DFT results

formula; symmetry; system; functional; result
RbGe3As3; No. 62; -; a learned potential, on slabs that it relaxed and DFT didn't; "mean surface energy of the equilibrium shape, from slabs that a learned potential relaxed and DFT didn't 0.53 J/m²; share of the equilibrium shape on its main form of face, from slabs that a learned potential relaxed and DFT didn't 33 %; flatness of the equilibrium shape, from slabs that a learned potential relaxed and DFT didn't 1.72; elongation of the equilibrium shape, from slabs that a learned potential relaxed and DFT didn't 1.01; sphericity of the equilibrium shape, from slabs that a learned potential relaxed and DFT didn't 0.88"
Bi3O2F5; No. 62; -; a learned potential, on slabs that it relaxed and DFT didn't; "mean surface energy of the equilibrium shape, from slabs that a learned potential relaxed and DFT didn't 0.41 J/m²; share of the equilibrium shape on its main form of face, from slabs that a learned potential relaxed and DFT didn't 32 %; flatness of the equilibrium shape, from slabs that a learned potential relaxed and DFT didn't 1.02; elongation of the equilibrium shape, from slabs that a learned potential relaxed and DFT didn't 1.492; sphericity of the equilibrium shape, from slabs that a learned potential relaxed and DFT didn't 0.88"
NdCo4Sn6; No. 121; face: (0 0 1); a learned potential, on slabs that it relaxed and DFT didn't; "mean surface energy of the equilibrium shape, from slabs that a learned potential relaxed and DFT didn't 1.33 J/m²; share of the equilibrium shape on its main form of face, from slabs that a learned potential relaxed and DFT didn't 18 %; flatness of the equilibrium shape, from slabs that a learned potential relaxed and DFT didn't 1; elongation of the equilibrium shape, from slabs that a learned potential relaxed and DFT didn't 1; sphericity of the equilibrium shape, from slabs that a learned potential relaxed and DFT didn't 0.98; share of the equilibrium shape on {001}, from slabs that a learned potential relaxed and DFT didn't 11 %"
BiTe; No. 164; -; a learned potential, on slabs that it relaxed and DFT didn't; "mean surface energy of the equilibrium shape, from slabs that a learned potential relaxed and DFT didn't 0.33 J/m²; share of the equilibrium shape on its main form of face, from slabs that a learned potential relaxed and DFT didn't 40 %; flatness of the equilibrium shape, from slabs that a learned potential relaxed and DFT didn't 1.95; elongation of the equilibrium shape, from slabs that a learned potential relaxed and DFT didn't 1; sphericity of the equilibrium shape, from slabs that a learned potential relaxed and DFT didn't 0.84"